Crystal & Symmetry & Case & Functional & Remark & Result \\
\hline
4H-SiC & P63mc & interstitial Si, net spin 1 μB at charge +1 and 0 μB at charge 0 & HSE06 hybrid DFT & a lower state was found; one charge is never the lowest (negative U) & ΔQ in the one-dimensional configuration coordinate diagram (+1/0) 0.89 amu^½ Å; maximum atomic displacement between charge states +1 and 0 0.07 Å \\
monoclinic hafnium(IV) oxide & - & As$_{\mathrm{Hf}}$, net spin 1 μB at charge -2 and 0 μB at charge -3 & HSE06 hybrid DFT & one charge is never the lowest (negative U); the same atoms are lower as another defect & ΔQ in the one-dimensional configuration coordinate diagram (-2/-3) 3.67 amu^½ Å; maximum atomic displacement between charge states -2 and -3 0.24 Å \\
indium gallium zinc oxide & P2/m & Vac$_{\mathrm{In}}$, with its cations ordered, on the In site with 6 O neighbours at a mean 2.19 Å, net spin 1 μB at charge 0 and 2 μB at charge -1, in a metastable form at charge 0 & HSE06 hybrid DFT & may be a broken-symmetry spin state; one charge is never the lowest (negative U) & ΔQ in the one-dimensional configuration coordinate diagram (0/-1) 3.36 amu^½ Å; maximum atomic displacement between charge states 0 and -1 0.21 Å \\
beta-trisilicon tetranitride & - & P$_{\mathrm{Si}}$–H$_{\mathrm{i}}$, net spin 0 μB at charge +2 and 1 μB at charge +1, in a metastable form at charge +2 & HISS & it has rearranged away from the named sites; one charge is never the lowest (negative U); the pair isn't bound at some charges & ΔQ in the one-dimensional configuration coordinate diagram (+2/+1) 1.89 amu^½ Å; maximum atomic displacement between charge states +2 and +1 1.17 Å \\
low quartz (silicon(IV) oxide) & - & Pt$_{\mathrm{Si}}$, net spin 1 μB at charge -1 and 0 μB at charge -2, in a metastable form at charge -2 & r2SCAN meta-GGA & - & ΔQ in the one-dimensional configuration coordinate diagram (-1/-2) 2.94 amu^½ Å; maximum atomic displacement between charge states -1 and -2 0.29 Å \\
diamond cubic elemental silicon & - & Al$_{\mathrm{i}}$, net spin 1 μB at charge +2 and 0 μB at charge +1 & r2SCAN meta-GGA & one charge would lose its carrier to a band & ΔQ in the one-dimensional configuration coordinate diagram (+2/+1) 0.27 amu^½ Å; maximum atomic displacement between charge states +2 and +1 0.01 Å \\
zinc-blende SiGe & F-43m & interstitial Fe, an ordered alloy, net spin 3 μB at charge +1 and 2 μB at charge 0 & DD-r2SCAN & - & ΔQ in the one-dimensional configuration coordinate diagram (+1/0) 1.55 amu^½ Å; maximum atomic displacement between charge states +1 and 0 0.12 Å \\
wurtzite GaN & P63mc & interstitial Rh, net spin 0 μB at charge +3 and 1 μB at charge +2 & DD-r2SCAN & - & ΔQ in the one-dimensional configuration coordinate diagram (+3/+2) 2.14 amu^½ Å; maximum atomic displacement between charge states +3 and +2 0.18 Å \\